Cu5Cr (Cmmm), in the unit cell of CrPt5; GGA-PBEsol; electronic density of states near the Fermi level (within about 0.2 eV): 0.466 states/eV per atom; spin polarization around the Fermi energy: -2.85 %; largest on-site spin moment: 3.533 μ_B
TaHf3Se7Te (P3m1); rev-vdW-DF2; ΔH_f: -1.14 eV atom⁻¹
In3AlP2Sb2 (Cm); GGA-PBEsol; calculated electronic band gap: 0.38 eV
TaTl2RbSe4 (I-42m); r²SCAN; hole effective mass m_h* harmonically averaged over directions: 0.628 m₀; Hill shear modulus: 5.79 GPa; Young's modulus (Voigt–Reuss–Hill average): 15.79 GPa; C11: 49.88 GPa; C12: 8.03 GPa
SnCaSrP2 (Cmc21); r²SCAN; hole effective mass m_h* harmonically averaged over directions: 0.742 m₀
V2MnB4 (Immm); r²SCAN+rVV10 (remark: doubtful); mean atomic volume: 8.4 Å³/atom
PtHf2Zr2Se10 (P3m1); rev-vdW-DF2; mean atomic volume: 24.3 Å³/atom
Ni2Mg (Pnma); GGA-PBEsol; bulk modulus B_0: 129 GPa
Zn3S2Se (P63mc), pressure: 2 GPa; evGW@r²SCAN; calculated electronic band gap: 3.48 eV
Al5Ru6W (Cmmm); LDA; mean atomic volume: 13.2 Å³/atom
BaAl2Ga2O7 (P63/m), at 6 GPa; GGA-PBEsol; mean atomic volume: 11.8 Å³/atom
AgCN (P6mm); rev-vdW-DF2; k (193 nm): 0.740
As2S2Se (R3m), +1% biaxial strain in the (0001) plane, other dimensions held; LAK; hole effective mass m_h* harmonically averaged over directions: 0.509 m₀
Pb2SnLa6 (Amm2), in the unit cell of La6GePb2; r²SCAN; electronic density of states near the Fermi level (within about 0.2 eV): 0.851 states/eV per atom
Mn2CrI6 (C2/m), (001) in-plane biaxial strain of -0.5%; r²SCAN+rVV10; mean atomic volume: 33.3 Å³/atom
C22H14N2 (P21/c), pressure: 4 GPa; HSE06+D3; longest C bond length in the first coordination shell: 1.439 Å; volume change: -15.08 %
CsCl-type InLa; r²SCAN+rVV10; mean atomic volume: 30.6 Å³/atom
AuMn3Nb2 (P63/mmc); PET-OMat-S (machine-learned potential); mean atomic volume: 14.4 Å³/atom
Rh7Zn (Fm-3m); r²SCAN (remark: doubtful); electronic density of states near the Fermi level (within about 0.2 eV): 1.117 states/eV per atom
Co3Rh2 (Fmmm), pressure: 2.5 GPa; r²SCAN; net spin moment: 1.45 Bohr magnetons per atom
Ni4Pt4MnFe (P4mm); optB88-vdW (remark: not the ground state); electronic density of states near the Fermi level (within about 0.2 eV): 1.284 states/eV per atom; spin polarization around the Fermi energy: -33.31 %; largest on-site spin moment: 3.600 μ_B
Al2GaP3 (P3m1), +1.6% [0001] uniaxial strain; GGA-PBEsol; E_strained − E_unstrained: 2.362 meV per atom; uniaxial stress (tension positive): 2.384 GPa
silica (SiO2) (Cc), (001) in-plane biaxial strain of +1.5%; r²SCAN0; calculated electronic band gap: 8.41 eV; vs experimental value: unstrained SiO2 (hexagonal, P3121): band gap 8.9 eV (direct)
PtVSe3Te (Cm), (100) in-plane biaxial strain of +1%; HSE06+D3(BJ); largest on-site spin moment: 1.390 μ_B